crystal & space group & system & method & remark & result \\
\hline
MgCd$_3$Zn$_2$O$_6$ & #8 & neutral Cd antisite on the Zn site (site 1 of 2), 24-atom supercell, elemental reference states & DFT (LDA) & doubtful: it includes the strain energy of another functional's geometry & formation energy 0.95 eV \\
ordered SrZnGe$_{0.5}$Sn$_{0.5}$ & #187 & - & DFT (LDA) & doubtful: it includes the strain energy of another functional's geometry & formation energy -0.54 eV/atom \\
SrMg$_2$ScAu$_4$ & #166 & neutral Au antisite on the Mg site, 32-atom simulation cell & DFT-r2SCAN & - & electronic DOS in a window of about ±0.4 eV centered on the Fermi energy 0.491 states/eV per atom \\
ordered Ta$_{0.75}$Nb$_{0.25}$C & #166 & N-for-C substitution (site 4 of 5), 4.17% N doping & r2SCAN+SOC & - & electronic DOS in a window of about ±0.4 eV centered on the Fermi energy 0.315 states/eV per atom \\
Ga$_3$Al$_4$N$_7$ & #12 & neutral Ga vacancy (site 2 of 2), 42-atom simulation cell & DFT-PBEsol & - & net spin magnetic moment per cell 0.914 μB; max. atomic spin moment m$_s$ 0.064 μB \\
Ta$_4$B$_7$P & #65 & closely spaced dopants & DFT-r2SCAN & - & electronic DOS in a window of about ±0.4 eV centered on the Fermi energy 0.347 states/eV per atom \\
La$_4$Zr$_3$O$_{12}$ & #148 & N-for-O substitution (4-fold site), 1 out of 24 & DFT-r2SCAN & - & length of lattice vector a 5.859 Å; cell length c 26.71 Å; mean distance between the dopant and the closest atom 2.142 Å; atomic volume change ΔΩ/Ω$_0$ 0.533 % \\
ordered MoS$_{1.5}$Se$_{0.5}$ & #26 & free-standing 2D crystal, 4-layer slab & vdW-DF3-opt2 & doubtful & electron affinity χ 5.59 eV \\
In7Te & Fm-3m & neutral In-on-Te antisite, 32-atom cell, Te-rich & DFT-PBEsol & - & formation energy 0.24 eV \\
RbKNaSb & #216 & (110)-oriented surface, 8.6 Å thin film & DFT-HSE06 & - & surface energy σ 0.26 J m⁻² \\
chalcopyrite CdSnAs$_2$ & - & Y-for-Cd substitution, 1 out of 8 & DFT (LDA) & doubtful: it includes the strain energy of another functional's geometry & substitutional energy -0.94 eV \\
SrV$_3$O$_8$ & #12 & - & DFT-r2SCAN & - & minimum distance between any two atoms 1.647 Å \\